Computed values

Hf6FeGa2 [P-62m] / r²SCAN / Ga 4p electron count per atom (filled states): 2.5 / occupied Ga 4p band centre relative to E_F: -2.32 eV